Calculated properties

When OH on Co(0001)-(1×1)-H with H in fcc hollow sites (1.19 intact molecules per nm²) is calculated with RPBE (remark: at best metastable, as a reacted form is lower in r2SCAN+rVV10; a bond of the surface opens), the closest bonding distance of adsorbate O to surface Co is 2.04 Å.
We ran RPBE//rev-vdW-DF2 on the SiH2CH3–H bond-breaking step SiH3CH3* → SiH2CH3* + H* on Si-terminated NbSi2(10-12) with 7.8 CH3 nm⁻² preadsorbed (slab area 1.53 × 10⁻¹⁴ cm² per cell) (remark: the barrier may be far too high, as the path may not begin at the reactant's lowest pose; the surface itself rearranges; the layer rearranges into a higher form than its reference, and a lower one may exist; may include a further rebuilding of the surface; it binds differently on the clean surface) and found that its coverage-induced shift of the transition-state energy from its clean-surface value, both relative to the gas phase is 1.32 eV.
When the reaction Co(acac)3* → Co(acac)2* + acac* on Co/Si-terminated CoSi(100) precovered with 14.1 Si per nm² (1.56 nm² cell, acac: acetylacetonate) is calculated with harmonic transition-state theory on r2SCAN+rVV10//rev-vdW-DF2 (remark: the same calculation in rev-vdW-DF2 missed its lab check on clean surfaces' barriers; the energy of spin polarization is rev-vdW-DF2's; the slab's lower magnetic state isn't used; may be too fast, as any rise to the separated fragments isn't counted), the base-10 logarithm of the reactive sticking coefficient at 300 °C is -2.5.
When Al(111) with one in four surface atoms substituted by Zr is calculated with r2SCAN+rVV10 (remark: the added element's arrangement is assumed), the εd (surface-layer Zr, EF = 0) is 1.21 eV.
We ran r2SCAN+rVV10 on the ligand transfer F* + Al(CH3)3 → CH3* + AlF(CH3)2, which hands CH3 to a top La atom (originally bonded to 9 F; already with 2 CH3 in place of as many F) on LaF3(0001) (periodic surface cell, 1.33 nm² in area) (remark: this method missed its lab check on barriers; a higher saddle may lie on the way; the barrier may be largely the molecule's release from another site) and found that its Ea from the adsorbed state is 1.76 eV, its saddle-point energy relative to the separated reactants is 0.17 eV and its reverse barrier from the adsorbed products is 0.49 eV.
When Eu-doped, O-deficient tetragonal Hf0.5Zr0.5O2 (P42/nmc) with Eu on 12.5% of cation sites and compensating vacancies on 3.12% of O sites (fully relaxed, single Hf14Zr14Eu4O62 SQS) is calculated with r²SCAN (remark: the same calculation in r2SCAN+rVV10 missed its lab check; the tetragonal cell is distorted, and is tetragonal only on average; nearer to cubic than to tetragonal), the ΔE vs. Pca2_1 is -19.2 meV per formula unit.
We ran r²SCAN on BAs [F-43m] (in tension along [221], other stresses relaxed) and found that its true stress at 1% tensile strain is 3.22 GPa, its true stress at 2.5% tensile strain is 7.72 GPa, its true stress at 5% tensile strain is 14.3 GPa, its true stress at 7.5% tensile strain is 19.8 GPa, its true stress at 10% tensile strain is 24.1 GPa and its true stress at 12.5% tensile strain is 27.3 GPa.
We ran r²SCAN on beryllium on the silicon site (Be_Si) in zircon-type HfSiO4 and found that its d_min(Be–O), q = -1 is 1.61 Å, its off-center distance of the Be dopant, charge state -1 is 0.12 Å, its d_min(Be–O), q = -2 is 1.63 Å and its off-center distance of the Be dopant, charge state -2 is 0.01 Å.